First-principles data

PBE run on rhombohedral ordered In0.5Al0.5As0.5Sb0.5 [R3m, rhombohedral], neutral Sb-on-As antisite defect, biaxial ε∥ = -1.2%, (0001) plane in the ordered lattice's basis, cell size 28 atoms finished: computed occupied-unoccupied gap = 0.133 eV